First-principles data

TiRu2Al (P4/mmm) by PBEsol → formation energy -0.74 eV per atom